Q: What does HSE give for ordered HfGa0.5Al0.5 [Fm-3m] (remark: without LO-TO splitting)?
A: The highest phonon wavenumber at q = 0 (without LO–TO splitting) is 237 cm-1.

Q: What does GFN1-xTB (tight binding) give for Al4NPAs2 [P-42m]?
A: The frequency of the lowest Γ-point optical mode (negative values denote imaginary frequencies) is 74.61 cm-1.

Q: What does HSE give for Cs2RbCdF6 [C2/m] (remark: doubtful: the cells may differ in a second way, such as a distortion that only some of them made, so their differences needn't come from the stated change; without LO-TO splitting)?
A: The highest phonon wavenumber at q = 0 (without LO–TO splitting) is 452 cm-1.

Task: estimate the r²SCAN+rVV10+SOC result for MgTlBiCl6 [P312] ((11-20) in-plane biaxial strain of +2.4%).
Answer: average volume per atom 30 A^3/atom

Q: What does rev-vdW-DF2 give for ordered Sc0.5In0.25Ga0.25N [Amm2] (-3.6% [100] uniaxial strain, lateral dimensions fixed)?
A: The calculated smallest direct gap is 1.999 eV.

Q: What does DSH give for AsS2 [C2]?
A: The calculated smallest direct gap is 2.756 eV.

Q: What does GFN1-xTB (tight binding) give for ordered Ge0.75Si0.25 [P3m1] ((0001) in-plane biaxial strain of -2%)?
A: The energy relative to the unstrained structure is 9.716 meV atom⁻¹ and the mean in-plane normal stress in the tension-positive convention is -3.374 GPa.

Q: What does PET-OMAD-S (machine-learned potential) give for Zr4CN [Cmmm] (-2% biaxial strain in the (010) plane)?
A: The energy relative to the unstrained structure is 16.22 meV atom⁻¹ and the mean in-plane normal stress in the tension-positive convention is -8.098 GPa.

Q: What does HSE give for Na3SbS4 [P-43m]?
A: The formation energy is -0.8 eV atom⁻¹.

Task: estimate the GGA-PBEsol result for TlInSeBr6 [I-4].
Answer: mean clamped-ion dielectric constant 6.819 and orientationally averaged refractive index in the long-wavelength limit 2.611

Task: estimate the r²SCAN result for HgInPTe [R3m] ((10-10) in-plane biaxial strain of -1.5%).
Answer: frequency of the lowest Γ-point optical mode (negative values denote imaginary frequencies) 23.61 cm-1

Task: estimate the GGA-PBEsol result for Na2Ag2Br3I [P4/mmm].
Answer: mean clamped-ion dielectric constant 4.870 and orientationally averaged refractive index in the long-wavelength limit 2.207

Task: estimate the optPBE-vdW result for KAuGe2 [P4/mmm].
Answer: calculated bandgap energy 0.2 eV

Task: estimate the r²SCAN+SOC result for YAg3P [P4mm].
Answer: average volume per atom 20 A^3/atom

Q: What does r²SCAN give for Ta4NbMo [Amm2]?
A: The average volume per atom is 18 A^3/atom.

Task: estimate the r²SCAN result for NbPdGe [I4/mmm].
Answer: D(E) averaged from about 0.2 eV below to about 0.2 eV above E_F 0.510 states/eV per atom, isotropically averaged Drude plasma energy 2.710 eV, intraband plasma frequency ω_p (E ∥ ab) 2.651 eV, unscreened plasma frequency along c 2.825 eV, orientationally averaged ρλ figure of merit 23.93 10⁻¹⁶ Ω m² and in-plane ρλ product 23.44 10⁻¹⁶ Ω m²